galena (PbS) (space group Fm-3m), Hf at the Pb position
functional: r2SCAN+rVV10 with HSE06 band edges
remark: a further charge may be stable; this method missed its lab check
maximum stable charge state: 2 e
lowest stable charge state: 0.00 e

amorphous In-Ga oxide (In:Ga = 2:1), O atom (neighbours Ga at 1.81 Å (which has 4 O), In at 2.05 Å (6 O), In at 2.08 Å (6 O); 3.52 Å from the defect) at an O vacancy (charge +2; the missing O was bonded to 2 In and 1 Ga; nearest metals Ga at 1.9 Å, In at 2.5 Å, In at 2.8 Å, In at 3.2 Å and In at 3.6 Å), 1 eV broadening, energy scale calibrated to ZnO's measured peak
functional: r2SCAN with a full core hole
remark: not checked against measurements; a learned potential made the glass; includes a lasting rearrangement of the glass
maximum cross-section σ_max of the 1st of 2 O K-edge absorption peaks: 0.96 Mb
absolute height of the 2nd of 2 peaks in the oxygen K-edge absorption spectrum: 0.88 Mb

silicon dangling bond backed by one germanium, one oxygen and one silicon atom near the interface of HfO2/SiO2 on Si0.5Ge0.5(001) strained to the silicon lattice, 0.4 Å into the Si0.5Ge0.5 from interface 4, the lower (001) face of Si0.5Ge0.5 against SiO2, total charge 0, reaction: among the atoms of Si• + HF, a step that breaks Hf-F and forms Si-F
functional: r2SCAN+rVV10
remark: one path at one site in one model; a more direct path may be much lower; the reactants have a lower arrangement; not checked against measurements
Ea (forward): 1.64 eV

CH3 on amidinate-precovered (1.3 iPr-amd nm⁻²) Si-terminated CoSi2(111), 1.49 nm² cell, iPr-amd: N,N'-diisopropylacetamidinate
functional: r2SCAN+rVV10//rev-vdW-DF2
remark: the same calculation in rev-vdW-DF2 missed its lab check on clean surfaces; the clean surface's cell may differ in width
change in adsorption energy relative to the clean surface (positive = weaker binding): 0.14 eV

aqueous [Cu(C10H13N2O8)]⁻, distorted octahedral, doublet, ligand bound by 2 amine N and 4 carboxyl O, protonated at carboxyl O; ligand, in any protonation state: ethylenediaminetetraacetate
functional: B3LYP-D4/C-PCM with no outer waters
highest harmonic vibrational frequency: 3691 cm⁻¹

trigonal V2N (space group P-31m), Sb at the N position, lowest-energy inequivalent site
functional: DFT-r2SCAN
remark: not checked against measurements
solution energy of Sb relative to bulk Sb and N2: 9.03 eV

Zn at the Σ3 (111)[1-10] symmetric tilt grain boundary (coherent twin) in fcc Ir, substituting for Ir, 5.21 solute atoms per nm²
functional: PBEsol + Landauer transport
remark: the same calculation in r2SCAN missed its lab check on pure metals' clean boundaries; may not be converged
increase in resistance-area product over the clean boundary: 0.491 fΩ m²
specific resistance: 0.587 fΩ m²
mean electron reflectivity: 53.0 %
Landauer conductance per unit cross-sectional area: 0.9020 ×10¹⁵ S/m²

bixbyite In2O3 (space group Ia-3), pair made of N at the O position and Ti at the In position, charge +2, C1 symmetry, local vibrational mode: the highest of 2, mainly a stretch of O-N
functional: DFT-r2SCAN
remark: its lab check passed, but had no case like this
harmonic ¹⁴N → ¹⁵N isotope shift for the defect N atom: -14.5 cm⁻¹
change in harmonic vibrational frequency on ¹⁸O labelling of one ¹⁶O lying 1.51 Å from the N of the defect: -16.3 cm⁻¹

tetragonal rutile SnO2, Rh at the Sn position, charge +1, spin 1, about D2h symmetry, nucleus: Sn with 6 O at 2.05 to 2.13 Å, 3.73 Å from the atom with the most spin, mean of 4 alike
functional: DD-PBE0 on HSE06 geometries
∫(ρ↑ − ρ↓) dV over the atom's Voronoi cell: -0.001 electrons

hexagonal Ti(11-27) surface (space group P63/mmc), miscut from (0001), without reconstruction
functional: DFT-PBEsol
remark: not checked against measurements
electron work function: 3.61 eV
expt.: Ti (hcp, P63/mmc): work function = 4.33 eV

non-crystalline HfO2 bearing 6.7 OH nm⁻², then with F in place of OH at 1.7 nm⁻², recoil ejection of HfF from the surface, 1.19 nm² cell, 0 K, initial velocity along the outward normal given to the whole HfF unit, which is anchored by 5 Hf-O bonds and whose Hf sits 3.22 Å below the top atom
functional: r2SCAN molecular dynamics
remark: not checked against measurements; may be off, as the trajectory didn't conserve energy well; a learned potential made the glass
outward translational energy of desorbed HfFO(OH) (estimated, 17.91 eV recoil): 2.11 eV

Ta(CH3O)4(NH)* → Ta(CH3O)3(NH)* + CH3O* on the N-terminated ε-TaN(10-11) surface
functional: rev-vdW-DF2
remark: this method puts whole depositions too far uphill
ΔrE for separately adsorbed species: -1.16 eV